First-principles data

According to LDA against the same structure, LiF [#136] (compare: structure) has an energy in LDA above the lower structure in its try's report of 60 meV per atom.